Computed values

Calculations on an unsupported 6-cation-layer (111) slab cleaved from ferroelectric o-ZrO2 (Pca21) (polar axis along c, 1×2 supercell (92 Å²) with 2 OH⁻ adsorbed on the positive surface and 2 H⁺ on the negative surface, 2 La substituting for Zr and 1 oxygen vacancy, dopants in the outermost cation layer of the positive polar surface) with r2SCAN on r2SCAN+rVV10 geometries (remark: not checked against measurements) yield an energy of solution of lanthanum from hexagonal La2O3, forming monoclinic ZrO2 of -1.438 eV per La.

With HSE06 hybrid DFT, we obtain for C on O's site next to Hf on Al's site in alpha-Al2O3 in R-3c (charge 0, spin 1/2, about C1 symmetry) a total spin-up minus spin-down population of the Al atoms of 0.03 electrons, a total spin-up minus spin-down population of the C atoms of 0.74 electrons, a total spin-up minus spin-down population of the Hf atoms of 0.07 electrons and a total spin-up minus spin-down population of the O atoms of 0.16 electrons.